elemental iron (Fe), (110) slab, around 11 Å in thickness | DFT (PBE) (remark: doubtful) | WF: 4.44 eV